Calculated properties

- Sn2S3Se (No. 5), point defect Sb_S (site 2 of 2), 1 in 18: PBEsol+SOC net spin magnetisation per cell 0.995 μB, highest spin moment of any atom 0.302 μB, largest orbital moment magnitude on any atom 0.008 μB
- Mg6CdZnO8 (C2/m), N substituting for O (site 3 of 4), 12.5% N: HLE17 net spin magnetisation per cell 0.995 μB, highest spin moment of any atom 0.664 μB